DFT results

formula  case  method  Si-Si Wiberg bond order (bond to the leaving group)  intrinsic atomic orbital charge on the central Si [e]  intrinsic atomic orbital charge on the leaving Si [e]
intermediate in the aqueous oxidation of the Si-Si bond of Si(OSiH3)2(SiH3)-SiH3 (a cluster model of silicon under its native oxide) by HO2⁻  3 further explicit waters, etchant at 1 mol/L, multistep oxidation; at this point: adduct  ωB97M-V/SMD//B3LYP-D4  0.89  1.10  0.30